First-principles data

Formula	Case	Theory	Remark	DW energy [mJ/m²]	Average Peierls-type barrier for one-step motion of a flat domain wall [mJ/m²]
180° wall between polar domains on the (11-20) plane of wurtzite Al0.583Lu0.417N	armchair domain wall, single random-alloy snapshot (240 sites)	r²SCAN on r²SCAN+rVV10 geometries	not checked against measurements	187	173